At the r2SCAN+rVV10 shifted to the HSE06 gap level, MgCdTe2 (space group Amm2) shows an index of refraction for a-polarized light (589 nm) of 2.74, an index of refraction for b-polarized light (589 nm) of 2.73 and a c-axis refractive index at 589 nm of 2.70. According to r2SCAN shifted to the HSE06 gap, ordered Sr₀.₂₅Ca₀.₇₅TiO₃ (space group Pm) has a refractive index at 589 nm for light polarized at 16° to a of 2.30, an index of refraction for b-polarized light (589 nm) of 2.31 and a refractive index at 589 nm at 15° to the c axis of 2.31. According to r2SCAN+rVV10 shifted to the HSE06 gap, Ag₂CeCs₂Se₄ (space group C2/m) has a refractive index at 589 nm at 43° to the c axis of 2.48, an index of refraction for b-polarized light (589 nm) of 2.68 and a refractive index at 589 nm for light polarized at 25° to a of 2.92. At the r2SCAN shifted to the HSE06 gap level, ScCe₂LiS₅ (space group Cmc2₁) shows an index of refraction for a-polarized light (589 nm) of 2.63, an index of refraction for b-polarized light (589 nm) of 2.75 and a c-axis refractive index at 589 nm of 2.57. At the r2SCAN shifted to the HSE06 gap level, NaAc2TaO6 (space group P21/c) shows a refractive index at 589 nm at 16° to the c axis of 2.00, an index of refraction for b-polarized light (589 nm) of 2.02 and a refractive index at 589 nm for light polarized at 19° to a of 2.03. According to r2SCAN+rVV10 shifted to the HSE06 gap, Ag2HgSCl2 (space group Cmc21) has an index of refraction for a-polarized light (589 nm) of 2.26, an index of refraction for b-polarized light (589 nm) of 2.30 and a c-axis refractive index at 589 nm of 2.28. At the r2SCAN+U+rVV10 shifted to the HSE06 gap level, TiBr₂F (space group Immm) shows an index of refraction for a-polarized light (589 nm) of 2.19, an index of refraction for b-polarized light (589 nm) of 1.81 and a c-axis refractive index at 589 nm of 2.09. According to r2SCAN+rVV10 shifted to the HSE06 gap, Cd₄GeSe₆ (space group Cc) has a refractive index at 589 nm at 4° to the c axis of 2.82, an index of refraction for b-polarized light (589 nm) of 2.83 and a refractive index (589 nm, nearly ⊥ bc plane) of 2.87. According to r2SCAN+U shifted to the HSE06 gap, Ti2VO3(PO4) (space group P1) has a refractive index at 589 nm at 27° to the c axis of 2.17, a n(589 nm) at 19° from the b axis of 2.32 and a refractive index at 589 nm for light polarized at 40° to a of 3.03. At the r2SCAN+U shifted to the HSE06 gap level, NbMo2O6 (space group P42nm) shows a no(589 nm) of 1.46 and a c-axis refractive index at 589 nm of 2.49. According to r2SCAN+rVV10 shifted to the HSE06 gap, YAgRbBr₅ (space group C2/c) has a refractive index at 589 nm for light polarized at 31° to a of 1.84, a refractive index at 589 nm at 49° to the c axis of 1.87 and an index of refraction for b-polarized light (589 nm) of 1.88. At the r2SCAN shifted to the HSE06 gap level, Sr3Sc2O6 (space group I4/mmm) shows a no(589 nm) of 1.91 and a c-axis refractive index at 589 nm of 1.95. At the r2SCAN+U shifted to the HSE06 gap level, KLiVF6 (space group C2) shows a refractive index at 589 nm for light polarized at 43° to a of 1.47, a refractive index at 589 nm at 43° to the c axis of 1.49 and an index of refraction for b-polarized light (589 nm) of 1.49. At the r2SCAN shifted to the HSE06 gap level, ZnSrRbF₆ (space group Imma) shows an index of refraction for a-polarized light (589 nm) of 1.48, an index of refraction for b-polarized light (589 nm) of 2.16 and a c-axis refractive index at 589 nm of 2.24. At the r2SCAN shifted to the HSE06 gap + spin-orbit coupling level, Pb₃BaS₄ (space group Cmmm) shows an index of refraction for a-polarized light (589 nm) of 3.86, an index of refraction for b-polarized light (589 nm) of 4.01 and a c-axis refractive index at 589 nm of 3.91. At the r2SCAN+U shifted to the HSE06 gap level, sodium cobalt(II) phosphate (space group Pnma) shows an index of refraction for a-polarized light (589 nm) of 1.71, an index of refraction for b-polarized light (589 nm) of 1.70 and a c-axis refractive index at 589 nm of 1.72. At the r2SCAN+rVV10 shifted to the HSE06 gap level, tin hypothiodiphosphate (space group C2/m) shows a 589 nm index of refraction with vibration direction nearly normal to (001) of 2.63, an index of refraction for b-polarized light (589 nm) of 3.10 and a refractive index at 589 nm for light polarized at 8° to a of 3.13. In experiments on Sn2P2S6 (Pc), the refractive index is 2.8 (single crystal, at 1313 nm). According to r2SCAN+U shifted to the HSE06 gap, Li6Fe2O7 (space group P-1) has a n(589 nm) at 33° from the b axis of 2.10, a refractive index at 589 nm at 8° to the c axis of 2.39 and a refractive index at 589 nm for light polarized at 28° to a of 2.53. According to r2SCAN shifted to the HSE06 gap, AuCu₃S₂ (space group P1) has a refractive index at 589 nm for light polarized at 35° to a of 3.22, a refractive index at 589 nm at 27° to the c axis of 3.63 and a n(589 nm) at 48° from the b axis of 4.09. According to r2SCAN+rVV10 shifted to the HSE06 gap, C₂₂H₂₄Er₂O₁₆ (space group P-1) has a refractive index at 589 nm for light polarized at 12° to a of 1.58, a n(589 nm) at 30° from the b axis of 1.82 and a refractive index at 589 nm at 36° to the c axis of 1.84. According to r2SCAN+rVV10 shifted to the HSE06 gap, beta-mercuric peroxide has an index of refraction for a-polarized light (589 nm) of 2.76, an index of refraction for b-polarized light (589 nm) of 2.26 and a c-axis refractive index at 589 nm of 2.15. According to r2SCAN+rVV10 shifted to the HSE06 gap, C₄H₇GaO₈ (space group Ibam) has an index of refraction for a-polarized light (589 nm) of 1.62, an index of refraction for b-polarized light (589 nm) of 1.60 and a c-axis refractive index at 589 nm of 1.55. At the r2SCAN shifted to the HSE06 gap level, OsK₂O₃ (space group P6₃/m) shows a no(589 nm) of 1.81 and a c-axis refractive index at 589 nm of 1.70. According to r2SCAN shifted to the HSE06 gap, HfSrNa₂S₄ (space group P2/m) has a refractive index at 589 nm for light polarized at 43° to a of 2.28, an index of refraction for b-polarized light (589 nm) of 2.50 and a refractive index at 589 nm at 24° to the c axis of 2.50. At the r2SCAN+rVV10 shifted to the HSE06 gap level, Fr₂SeO₃ (space group P-3m1) shows a no(589 nm) of 1.79 and a c-axis refractive index at 589 nm of 1.72. At the r2SCAN shifted to the HSE06 gap level, CuS₂O₇ (space group P-1) shows a refractive index at 589 nm for light polarized at 42° to a of 1.57, a n(589 nm) at 27° from the b axis of 1.61 and a refractive index at 589 nm at 43° to the c axis of 1.67. At the r2SCAN shifted to the HSE06 gap level, TcCdO₄I (space group C2/m) shows an index of refraction for b-polarized light (589 nm) of 2.17, a refractive index at 589 nm at 3° to the c axis of 2.19 and a refractive index (589 nm, nearly ⊥ bc plane) of 2.26. At the r2SCAN shifted to the HSE06 gap level, Na₂GeTeO₆ (space group P-31c) shows a no(589 nm) of 1.80 and a c-axis refractive index at 589 nm of 1.73. At the r2SCAN+U shifted to the HSE06 gap level, chromium orthovanadate-III shows an index of refraction for a-polarized light (589 nm) of 2.22, an index of refraction for b-polarized light (589 nm) of 2.33 and a c-axis refractive index at 589 nm of 2.29. According to r2SCAN+rVV10 shifted to the HSE06 gap, C₂₂H₁₄F₂ (space group P-1) has a refractive index at 589 nm nearly normal to the ac plane of 1.70, a refractive index at 589 nm for light polarized at 4° to a of 2.00 and a RI (λ = 589 nm, ⊥ ab plane) of 2.09. According to r2SCAN+U shifted to the HSE06 gap, CoSbP₂O₈ (space group P-1) has a refractive index at 589 nm for light polarized at 33° to a of 1.79, a refractive index at 589 nm at 36° to the c axis of 1.84 and a n(589 nm) at 39° from the b axis of 1.84. At the r2SCAN+rVV10 shifted to the HSE06 gap level, NpBaRb₂Te₄ (space group P2/m) shows a refractive index at 589 nm for light polarized at 11° to a of 2.25, a refractive index at 589 nm at 29° to the c axis of 2.44 and an index of refraction for b-polarized light (589 nm) of 2.96.